Calculated properties

Q: What does DD-PBE0 on HSE06 geometries give for a Mg_{Zr} center in baddeleyite (zirconium oxide) (charge -1, spin 1/2, about C1 symmetry, nucleus: O with 3 Zr at 2.05 to 2.20 Å, 2.71 Å from the atom with the most spin) (remark: this charge is never the stable one)?
A: The a_iso(¹⁷O) is -10.3 MHz, the anisotropic part b of the ¹⁷O hyperfine interaction (A∥ = a_iso + 2b) is -9.05 MHz and the ∫(ρ↑ − ρ↓) dV over the atom's Voronoi cell is 0.051 electrons.

Task: estimate the r2SCAN on HSE06 geometries result for a Pt_{Si} center in alpha-quartz silicon dioxide (charge 0, spin 1, about C2 symmetry, nucleus: Pt with 4 O at 1.87 to 1.89 Å, part of the defect and with the most spin) (remark: transition-metal guests' couplings missed their lab check; the orbital term is left out, and may be large; in a test radical the isotropic part was over 25% off the all-electron value).
Answer: axial hyperfine parameter b for platinum-195 (defined by A∥ = a + 2b) 66.8 MHz

Q: What does LAK on r2SCAN geometries give for an O atom (bonded to 1 In, 1 Ga and 1 Zn at 1.91 to 2.17 Å) in low-density amorphous InGaZnO4 (5.24 g/cm³) (defect-free, quenched sample 1) (remark: such values missed their lab check; a learned potential made the glass)?
A: The ¹⁷O quadrupole coupling C_Q (eQV_zz/h) is 4.42 MHz.

Q: What does HSE06 on r2SCAN geometries give for Ge-substituted GaN (P63mc, Ga-site dopant fraction 2.08%, dopant density 9.2×10²⁰ cm⁻³) (periodic array of neutral dopants, at the undoped r2SCAN lattice, no spin-orbit coupling) (remark: not checked against measurements)?
A: The impurity scattering potential for electrons (rms matrix element times cell volume) at q = 0.61 Å⁻¹ and 1.21 eV from the conduction band edge is 72 eV Å³.

Q: What does LAK give for a V_O defect in the TaN(001)–a-HfO2–TaN(001) sandwich (1.9 Å from the electrode's outer plane at interface 2, at a site bonded to 2 Hf + 1 Ta, 8.0×10¹³ per cm²) (remark: one site in one model; the defect moves or rebonds away from this site; includes a wider rearrangement of the stack; not checked against measurements)?
A: The E_f at the electrode's E_F (O2 molecule reference) is 5.23 eV, the O scavenging energy with the electrode interior taking up this site's O interstitially (negative = energy gain) is 4.12 eV, the reaction energy for O scavenging from this site by an existing N vacancy in the electrode (negative = exothermic) is 3.83 eV and the energy cost of taking O from this site to the nearer interface (negative = energy gain) is 1.52 eV.

Q: What does PBE0-D3(BJ)/SMD//B3LYP-D4 give for In–P bond cleavage in In(OH)2(H2O)-PH2 (InP cluster model) by acetic acid in aqueous solution (3 further explicit waters, etchant at 1 mol/L, a path on which the metal first binds the new group) (remark: this method missed its lab check; the metal has fewer neighbors than in many solids, so may react far more easily than its film; the metal may hold too few waters; ωB97M-V's barriers on metals are below measured ones)?
A: The overall free-energy barrier ΔG‡ (25 °C, largest climb from the reactants or any earlier minimum) is 89.8 kJ/mol and the log10 of the pseudo-first-order Eyring rate constant per bond in s⁻¹ at 25 °C and 1 mol/L etchant is -2.9.

Q: What does optB88-vdW//rev-vdW-DF2 give for CH2CHCHC* -> CHCHCHC* + H* on γ-TiAl(110) with Al termination (remark: not checked against measurements)?
A: The ΔE_rxn (species adsorbed separately) is -0.66 eV.

Task: estimate the scalar-relativistic r2SCAN result for a neutral C atom interacting with a neutral Re atom in vacuum (lowest electronic state found, positive if the Re end is positive).
Answer: electric dipole moment μ(r = 1.1 Å) 0.24 D, electric dipole moment μ(r = 1.2 Å) 1.15 D, electric dipole moment μ(r = 1.3 Å) 1.95 D, electric dipole moment μ(r = 1.4 Å) 2.60 D and electric dipole moment μ(r = 1.5 Å) 3.09 D

Task: estimate the DD-r2SCAN result for Cu on Ga's site in β-Ga2O3 [C2/m] (on the Ga site with 6 O neighbours at a mean 2.00 Å, net spin 2 μB at charge 0 and 1 μB at charge -1) (remark: such barriers missed their lab check, and real ones can be far lower).
Answer: Marcus activation energy for electron capture by the defect in charge state 0 0.76 eV

Task: estimate the DFT-r2SCAN result for an O atom (bonded to 2 Ga and 1 Zn; 3.81 Å from the defect) (the lower in coupling of 2 such) at an O vacancy holding one H (charge -1; as H on metal; the missing O was bonded to 3 Ga; nearest metals Ga at 1.4 Å, In at 2.1 Å, Zn at 2.4 Å, Ga at 3.3 Å and Ga at 3.4 Å) in amorphous In-Ga-Zn-O (In:Ga:Zn = 1:3:2) (remark: such values missed their lab check; a learned potential made the glass; metals trap two of the electrons, and in HSE06 such forms are almost never as stable as charge +1).
Answer: ¹⁷O quadrupole coupling C_Q (eQV_zz/h) -6.20 MHz and EFG asymmetry parameter η 0.69

Task: estimate the B3LYP-D4/C-PCM result for the first intermediate in the aqueous cleavage of the Si-O bond of Si(OH)F2-OSiH3 (a cluster model of SiO2) by F⁻ with NH4⁺ (3 further explicit waters, etchant at 1 mol/L, its parts already together, associative path; at this point: adduct).
Answer: interatomic distance r(Si-O) for the bond to the departing group 1.679 Å

Q: What does PBEsol (partly with r2SCAN force constants) + T-matrix give for a Si_{Ga} center in gallium(III) arsenide (GaAs) (charge +1) (remark: not checked against measurements; the defect's scattering is probably a little low; a weak resonance can come from the cell's size)?
A: The phonon-scattering resonance frequency f_res is 3.3 THz.

Task: estimate the rev-vdW-DF2 result for SiBr3Cl(ads) → SiBr3(ads) + Cl(ads) on Si-terminated tetragonal MoSi2(112) (remark: this method missed its lab check).
Answer: E_TS − E_IS, with the adsorbed reactant as initial state 0.60 eV and transition-state energy relative to the gas-phase reactant 0.07 eV

Q: What does RPBE on rescaled rev-vdW-DF2 geometries give for the IrAl(110) slab with one Cl atom substituted at the Ir site 4.4 Å below its Al/Ir-terminated surface (remark: the same calculation in rev-vdW-DF2 missed its lab check on pure metals)?
A: The formation energy of substitutional Cl on the Ir site relative to HCl(g) − 1/2 H2(g) and Ir(s) is 5.75 eV.

Task: estimate the HSE06 on r2SCAN geometries result for an O atom (bonded to 4 In; 3.88 Å from the defect) (the higher in coupling of 2 such) at interstitial H (charge -1; as a hydroxyl; nearest metals In at 2.6 Å, In at 2.7 Å, In at 2.8 Å, In at 2.9 Å and In at 3.0 Å) in amorphous In2O3 (remark: such values missed their lab check; a learned potential made the glass; metals trap two of the electrons, and in HSE06 such forms are almost never as stable as charge +1; includes a lasting rearrangement of the glass).
Answer: ¹⁷O quadrupole coupling C_Q (eQV_zz/h) -2.20 MHz

Task: estimate the r2SCAN-D4//ωB97X-D3(BJ) result for the formation of the CoF2⁺/Cl⁻ ion pair in electron collisions with free CoF2Cl molecules (remark: not checked against measurements).
Answer: thermochemical threshold at 0 K 9.68 eV

Q: What does RPBE//rev-vdW-DF2 give for CH3CCCCH3(ads) → CH3CCCCH2(ads) + H(ads) on the Mo(110) surface?
A: The E_TS − E_IS, with the adsorbed reactant as initial state is 0.68 eV.

Q: What does r2SCAN + a Boltzmann size-effect model give for Ni3Sn [Pmmn] ((111) top surface, current in that plane and perpendicular to [10-1], single crystal with fully diffuse surfaces, with the a axis shorter than b) (remark: not checked against measurements; its bulk resistivity comes from a calculation that missed its lab check)?
A: The 295 K resistivity of a square nanowire, 5 nm × 5 nm cross-section is 36.0 uOhm cm, the 295 K resistivity of a square nanowire, 10 nm × 10 nm cross-section is 22.0 uOhm cm and the 295 K resistivity of a square nanowire, 20 nm × 20 nm cross-section is 15.1 uOhm cm.

Task: estimate the RPBE-D3//r2SCAN+rVV10 result for tBuCOOH adsorbed on bare Cu2O(111) (coverage 0.81 per nm², intact).
Answer: electronic adsorption energy ΔE_ads, exothermic negative -1.52 eV

Task: estimate the optB88-vdW//rev-vdW-DF2 result for SiH* → H* + Si* on SiCl-precovered Rh(111) (7.0 SiCl/nm²) (1.01 nm² cell) (remark: not checked against measurements).
Answer: ΔE_rxn (species adsorbed separately) 0.13 eV

Q: What does LDA on r2SCAN geometries give for glide on (110) with slip vector 1/2[1-10] in magnesia (MgO) [Fm-3m] (under 2% compressive biaxial strain in the plane) (remark: not checked against measurements)?
A: The γ_us (normal relaxation only) is 1315 mJ/m².

Task: estimate the BEEF-vdW on rescaled rev-vdW-DF2 geometries result for substitutional F at a site 3.6 Å below the Cu(100) surface (remark: the same calculation in rev-vdW-DF2 missed its lab check on pure metals).
Answer: formation energy of substitutional F on the Cu site relative to HF(g) − 1/2 H2(g) and Cu(s) 1.76 eV and E_seg (vs. equivalent site 5.4 Å deep, negative when this site is preferred) 0.06 eV

Q: What does DFT-r2SCAN give for glide on (0001) with slip vector 1/3[-1100] in silicon carbide (SiC) [P63mc] (4H polytype, in the glide set, with 10×10²⁰ free holes per cm³) (remark: not checked against measurements)?
A: The γ_us (normal relaxation only) is 2601 mJ/m², the fractional slip displacement at the energy maximum, relaxed only along the plane normal is 0.5, the τ_max (relaxed only along the normal) is 45.42 GPa and the generalized stacking fault energy (GSFE) at the end of the slip path, relaxed only normal to the fault plane is 13.1 mJ/m².

Task: estimate the B2GP-PLYP-D3(BJ)//ωB97X-D3(BJ) result for the gas-phase reaction e + Mo(PF3) → PF3⁺ + Mo + 2e (remark: not checked against measurements; a ground state's spin is unsure).
Answer: thermochemical threshold at 0 K 11.52 eV